Computed values

| formula | space group | method | D(E) averaged from about 0.2 eV below to about 0.2 eV above EF [states/eV per atom] |
|---|---|---|---|
| tin carbide | No. 51 | SCAN | 0.323 |